At the DFT-r2SCAN level, TiAl2 [Cmmm] (+4.5% shear strain between [001] and [010]) shows a mean distance to the nearest neighbour of 2.699 Å, a shortest distance from Ti to its first shell of neighbours of 2.685 Å and a longest distance from Ti to its first shell of neighbours of 2.988 Å.
At the DFT-HSE06 level, Ba4Se3 [R-3m] shows a formation energy of -1.9 eV/atom.
According to PET-OMat-S (machine-learned potential), K$_4$Cd$_4$As$_2$BiSb [I4mm] ((110)-plane biaxial strain: -3.6%) has an energy relative to the unstrained cell of 12.76 meV/atom and a mean in-plane stress, positive in tension of -1.972 GPa.
At the DFT-r2SCAN level, In3Al2N2P3 [R3m] (-3% biaxial strain in the (0001) plane) shows a strain normal to the (0001) plane of 1.709 %.